compound; space group; method; remark; total magnetic moment per atom [μB per atom]
SmCsS2; R-3m; r2SCAN; 4f moments left out; 0.00
Ba6Mg2MnZrMo2O18; I4/mmm; r2SCAN+U; -; 0.00
In6CdHgGe6Sb2O28; P1; r2SCAN; -; 0.00
Fe5GeB2; I4/mcm; r2SCAN; -; 1.46
Ti6Cu2O13; C2/m; r2SCAN+U; -; 0.00
Nb4Ag3O12; P-1; r2SCAN; -; 0.00
Ta6OsHfLa4Rb4O28; Cm; r2SCANh; -; 0.00
Cr5ScTe9; P-3; r2SCAN+rVV10; the magnetic order is undecided; 0.41